First-principles data

Q: What does r²SCAN with spin–orbit coupling give for BiAlSeCl₄ in I-4, no. 82?
A: The spin splitting of the valence band is 0.00 meV and the conduction-band spin splitting is 2 meV.

Q: What does r²SCAN with spin–orbit coupling give for Pb₅SnSe₆ in C2/m, no. 12?
A: The spin splitting of the valence band is 0.00 meV, the α (VB spin splitting) is 0.00 eV Å, the conduction-band spin splitting is 0.00 meV and the spin-splitting strength α in the conduction band is 0.00 eV Å.

Q: What does r²SCAN with spin–orbit coupling give for chopinite Mg₃(PO₄)₂ in P2₁/c, no. 14?
A: The spin splitting of the valence band is 0.00 meV, the α (VB spin splitting) is 0.00 eV Å, the conduction-band spin splitting is 0.00 meV and the spin-splitting strength α in the conduction band is 0.00 eV Å.

Q: What does r²SCAN with spin–orbit coupling give for C₁₁H₁₁F₃N₂O₄S in P-1, no. 2?
A: The spin splitting of the valence band is 0.00 meV, the α (VB spin splitting) is 0.00 eV Å, the conduction-band spin splitting is 0.00 meV and the spin-splitting strength α in the conduction band is 0.00 eV Å.